DFT results

Q: What does transition-state theory on optB88-vdW//r²SCAN+rVV10 give for the reaction Ru(dmbd)(CO)3 → Ru(dmbd)(CO)2* + CO (Ru(dmbd)(CO)3 = tricarbonyl(2,3-dimethylbutadiene)ruthenium) at a full inhibitor layer of (dimethylamino)trimethylsilane (bound by SiMe3(NMe2) + H* → SiC3H9* + C2H7N; 2.8 per nm²), less one molecule per cell, on amorphous SiO2 with 4.1 OH per 100 Å² of surface (surface cell area 1.45 nm², p = 10 Pa) (remark: not checked against measurements; from a constrained structure, not a true saddle; one patch of a glass that a learned potential made; the constraint may raise the top; the slab has a lower form; the true top may be higher; with estimated vibrations)?
A: The log10[k(250 °C)/s⁻¹] for the adsorbed precursor state reacting is -16.4.

Task: estimate the transition-state theory on rev-vdW-DF2//r²SCAN+rVV10 result for the reaction Ru(C6H6)(chd) → Ru(C6H6)* + chd (Ru(C6H6)(chd) = (benzene)(1,3-cyclohexadiene)ruthenium) at a full inhibitor layer of acetylacetone (enol) (bound by Hacac + NH2* → C5H7O2* + NH3; 3.4 per nm²), less one molecule per cell, on a-Si3N4 with 4.3 NH2/nm² and 4.3 NH/nm² (surface cell area 1.16 nm², p = 10 Pa) (remark: not checked against measurements; from a constrained structure, not a true saddle; its edge-sharing tetrahedra may be unusually reactive; one patch of a glass that a learned potential made; the slab has a lower form; the true top may be higher; with estimated vibrations).
Answer: log10[k(250 °C)/s⁻¹] for the adsorbed precursor state reacting -20.7

Task: estimate the transition-state theory on optB88-vdW//r²SCAN+rVV10 result for the reaction HfCp(NMe2)3 → Hf(C5H5)(NMe2)2* + NMe2* (HfCp(NMe2)3 = (cyclopentadienyl)tris(dimethylamido)hafnium) at a full inhibitor layer of benzotriazole (bound by benzotriazole → C6H5N3*; 2.0 per nm²) on W(110) (clean surface) (surface cell area 1.48 nm², p = 10 Pa) (remark: not checked against measurements; an unconfirmed saddle; with estimated vibrations).
Answer: log10[k(250 °C)/s⁻¹] for the adsorbed precursor state reacting -17.4

Q: What does transition-state theory on optB88-vdW//r²SCAN+rVV10 give for the reaction O-H* + HfCp(NMe2)3 → O-Hf(C5H5)(NMe2)2* + HNMe2 (HfCp(NMe2)3 = (cyclopentadienyl)tris(dimethylamido)hafnium) at a full inhibitor layer of butyltrihydroxysilane (bound by Si(nBu)(OH)3 + OH* → SiC4H11O3* + H2O; 4.2 per nm²), less one molecule per cell, on amorphous HfO2 with 6.7 OH per 100 Å² of surface (surface cell area 1.19 nm², p = 10 Pa) (remark: not checked against measurements; a lower path may exist; from a constrained structure, not a true saddle; one patch of a glass that a learned potential made; the reference layer relaxed to a lower form; with estimated vibrations)?
A: The log10[k(250 °C)/s⁻¹] for the adsorbed precursor state reacting is -34.7.